When BaSn2O3 (barium tin oxide) [C2/c, no. 15] is calculated with r²SCAN+D3(BJ), the formation energy per atom is -2.01 eV atom⁻¹.

When ordered In0.5Ga0.5Sb [Pmc2_1, no. 26] is calculated with PBEsol, the formation energy per atom is -0.07 eV atom⁻¹.

When ordered Ba0.75Ca0.25Se [Cmmm, no. 65] is calculated with PBEsol+D3(BJ) (remark: doubtful: it includes the strain energy of another functional's geometry), the formation energy per atom is -2.02 eV atom⁻¹.

When Tl2O2ClBr [Pmm2, no. 25] is calculated with MS1 (remark: doubtful: it includes the strain energy of another functional's geometry), the formation energy per atom is -0.64 eV atom⁻¹.